Simulation summary

* Ru₂Fe₄Ti₃Si₃ (space group I4/mmm), temperature: 300: DFT-r2SCAN share of the heat-carrying phonons' scattering that is by four-phonon collisions at 300 K by the Boltzmann equation in r2SCAN 5 %, free path beyond which half of the heat is carried at 300 K by the Boltzmann equation in r2SCAN 37.4 nm
* RaIF (space group P4/nmm), temperature: 300: DFT-r2SCAN share of the heat-carrying phonons' scattering that is by four-phonon collisions at 300 K by the Boltzmann equation in r2SCAN 21 %, free path beyond which half of the heat is carried at 300 K by the Boltzmann equation in r2SCAN 9.0 nm
* hexagonal YPO4 (space group P6222), temperature: 300: DFT-r2SCAN share of the heat-carrying phonons' scattering that is by four-phonon collisions at 300 K by the Boltzmann equation in r2SCAN 9 %, free path beyond which half of the heat is carried at 300 K by the Boltzmann equation in r2SCAN 15.8 nm
* CsUO3I (space group Cmcm), temperature: 300: DFT-r2SCAN share of the heat-carrying phonons' scattering that is by four-phonon collisions at 300 K by the Boltzmann equation in r2SCAN 18 %
* IrSiS (space group P2₁/c), temperature: 300: DFT-r2SCAN share of the heat-carrying phonons' scattering that is by four-phonon collisions at 300 K by the Boltzmann equation in r2SCAN 2 %, free path beyond which half of the heat is carried at 300 K by the Boltzmann equation in r2SCAN 198.1 nm
* PbBeF4 (space group I41/a), temperature: 300: DFT-r2SCAN share of the heat-carrying phonons' scattering that is by four-phonon collisions at 300 K by the Boltzmann equation in r2SCAN 17 %
* MgAgAs-type PtTiGe, temperature: 300: DFT-r2SCAN share of the heat-carrying phonons' scattering that is by four-phonon collisions at 300 K by the Boltzmann equation in r2SCAN 3 %, free path beyond which half of the heat is carried at 300 K by the Boltzmann equation in r2SCAN 168.7 nm, rise in the lattice thermal conductivity in r2SCAN at 300 K with one isotope of each element 3.4 %
* PtMg₂O₄ (space group Imma), temperature: 300: DFT-r2SCAN share of the heat-carrying phonons' scattering that is by four-phonon collisions at 300 K by the Boltzmann equation in r2SCAN 3 %, free path beyond which half of the heat is carried at 300 K by the Boltzmann equation in r2SCAN 147.3 nm
* BiSbO3 (space group P21/c), temperature: 300: DFT-r2SCAN share of the heat-carrying phonons' scattering that is by four-phonon collisions at 300 K by the Boltzmann equation in r2SCAN 12 %, free path beyond which half of the heat is carried at 300 K by the Boltzmann equation in r2SCAN 13.2 nm
* sodalite-type Al₆Cd₄O₁₂S, temperature: 300: DFT-r2SCAN share of the heat-carrying phonons' scattering that is by four-phonon collisions at 300 K by the Boltzmann equation in r2SCAN 8 %
* Rb2Ba2CeO5 (space group C2), temperature: 300: DFT-r2SCAN share of the heat-carrying phonons' scattering that is by four-phonon collisions at 300 K by the Boltzmann equation in r2SCAN 11 %, free path beyond which half of the heat is carried at 300 K by the Boltzmann equation in r2SCAN 17.5 nm
* CuLaSe₂ (space group P2₁/c), temperature: 300: r2SCAN+rVV10 share of the heat-carrying phonons' scattering that is by four-phonon collisions at 300 K by the Boltzmann equation in r2SCAN 13 %, free path beyond which half of the heat is carried at 300 K by the Boltzmann equation in r2SCAN 28.3 nm